Ag3SiTe4 in Pmn2_1 was studied in HSE03, where its density of states within about 0.4 eV of the Fermi level equals 0.491 states/eV per atom.

Neutral antisite Pt on the B sublattice in CaPt3B in P-6m2 (30 atoms per supercell) was studied in r²SCAN+SOC, where its density of states within about 0.4 eV of the Fermi level equals 0.315 states/eV per atom.

Within DFT-r2SCAN, Ti4N3 in Cmmm is found to have a density of states within about 0.4 eV of the Fermi level of 0.480 states/eV per atom.

Within DFT-HSE06, Nb substituting for Ta in TaWN in P4/nmm (1 in 8) is found to have a density of states within about 0.4 eV of the Fermi level of 0.209 states/eV per atom.

A neutral O interstitial in PtBi2 in P-3m1 (27-atom cell) was studied in HSEsol, where its density of states within about 0.4 eV of the Fermi level equals 0.428 states/eV per atom.

A P substitutional on Se in Ni3Bi2Se2 in I2_13 (1-in-8 replacement) was studied in optB88-vdW, where its density of states within about 0.4 eV of the Fermi level equals 0.389 states/eV per atom.

Within DFT-r2SCAN, Ba substituting for Sr in SrAuSi in P-3m1 (1 in 18) is found to have a density of states within about 0.4 eV of the Fermi level of 0.599 states/eV per atom.

A neutral Se-on-Sn antisite (site 2 of 2) in TiSn2PtSe8 in P2/m (24-atom cell) was studied in r²SCAN+SOC, where its density of states within about 0.4 eV of the Fermi level equals 0.158 states/eV per atom.